Simulation summary

SnPtTa4S12 (P-1, No. 2) was studied in HSE06+D3(BJ), where its theoretical VBM–CBM gap equals 0.00 eV.
La2Zn6Ge3 (P-62m) was studied in MACE-MPA-0 (machine-learned potential), where its ΔEf equals -0.46 eV per atom.
Within PBEsol, neutral H_i in Cu4Al3 (R-3, No. 148) (28-atom cell, Al-rich growth conditions) is found to have a formation energy of 1.06 eV.
Within r2SCAN, Hf6GaSb2 (P-62m) is found to have a unit cell dimension a of 7.516 Å, a unit-cell parameter c of 3.879 Å, a crystallographic density Dx of 12.11 g/cm3, a mean distance to the closest neighbouring atom of 2.832 Å and a minimum atomic pair distance r_min of 2.666 Å.